{"formula": "AlInO3", "sg": "R3m, no. 160", "xc": "PBE", "calculated largest eigenvalue gap in the neighborhood of the Fermi level [eV]": 2.054, "calculated energy separation between the highest filled and lowest empty states [eV]": 2.054}
{"formula": "AlGa4P5", "sg": "R3m, no. 160", "case": "Sn atom occupying a Ga lattice site (SnGa) (site 4 of 4), 8.33% Sn-doped", "xc": "PBEsol", "remark": "doubtful", "calculated largest eigenvalue gap in the neighborhood of the Fermi level [eV]": 1.347}
{"formula": "β-V2O5", "case": "neutral vanadium-site vacancy (v_V) (9-fold site), 28-atom supercell", "xc": "PBE+D3(BJ)", "calculated largest eigenvalue gap in the neighborhood of the Fermi level [eV]": 0.947, "observed": "undoped V2O5 (orthorhombic, Pmmn): optical gap = 2.2 eV (single crystal, optical absorption edge)"}
{"formula": "ScBi2AlO6", "sg": "R3", "case": "neutral Al-on-Bi antisite (site 2 of 2), 30-atom cell", "xc": "PBE", "calculated largest eigenvalue gap in the neighborhood of the Fermi level [eV]": 2.727, "calculated energy separation between the highest filled and lowest empty states [eV]": 2.727}
{"formula": "TiO2", "sg": "C2", "case": "F substituting for O (site 3 of 5), 1 in 16", "xc": "PBEsol", "calculated largest eigenvalue gap in the neighborhood of the Fermi level [eV]": 3.569, "calculated energy separation between the highest filled and lowest empty states [eV]": 0.000, "observed": "undoped TiO2 (phase not stated): band gap = 3.05 eV (above 800 K)"}
{"formula": "SnGeO4", "sg": "P2/c, no. 13", "case": "neutral interstitial H (H_i), 24-atom supercell", "xc": "r²SCAN", "calculated largest eigenvalue gap in the neighborhood of the Fermi level [eV]": 2.353, "calculated energy separation between the highest filled and lowest empty states [eV]": 0.000}
{"formula": "Ge3Si3N8", "sg": "Cc", "case": "Al substituting for Ge (site 1 of 3), 1 in 6", "xc": "r²SCAN", "calculated largest eigenvalue gap in the neighborhood of the Fermi level [eV]": 3.713, "calculated energy separation between the highest filled and lowest empty states [eV]": 0.000}
{"formula": "BiGa2Se4", "sg": "P4/nnc, no. 126", "case": "neutral interstitial Cu (Cu_i), 28-atom supercell", "xc": "rSCAN", "calculated largest eigenvalue gap in the neighborhood of the Fermi level [eV]": 1.170, "calculated energy separation between the highest filled and lowest empty states [eV]": 0.000}